{"formula": "bismuth antimonate", "sg": "P21/c, no. 14", "xc": "DFT-PBEsol", "average nearest-neighbor distance at the 4-coordinate Sb site [Å]": 1.933}
{"formula": "CuPt", "sg": "P4/mmm", "xc": "AM05", "remark": "doubtful", "near-Fermi-level density of states (DOS, window half-width ≈ 0.2 eV) [states/eV per atom]": 0.946}
{"formula": "Zn4SnSiO8", "sg": "I-4, no. 82", "case": "ε_biax = -1.5% in the (110) plane", "xc": "DFT (r2SCAN)", "remark": "without LO-TO splitting", "ω_max(Γ) [1/cm]": 886}
{"formula": "TiTaSe2Te2", "sg": "P-6m2", "xc": "rVV10", "E_f [eV/atom]": -0.60}
{"formula": "ordered Ga1.5Al0.5O3", "sg": "Cm, no. 8", "xc": "PBE+D3(BJ)", "atomic volume [Å^3/atom]": 10.7}
{"formula": "SnPt3S2Se6", "case": "2D slab, +1.6% uniaxial strain along the shortest lattice vector, other dimensions fixed", "xc": "DFT-PBE", "EA [eV]": 4.56}
{"formula": "MgCd2Te3 (magnesium cadmium telluride)", "sg": "P3m1, no. 156", "xc": "PET-OMat-S (machine-learned potential)", "frequency of the lowest Γ-point optical mode (negative values denote imaginary frequencies) [1/cm]": 26.36}
{"formula": "TiNbAlC (titanium niobium aluminum carbide)", "sg": "P-6m2, no. 187", "case": "ordered, space group P-6m2, 33% unlike pairs", "xc": "optB88-vdW", "atomic volume [Å^3/atom]": 14.3}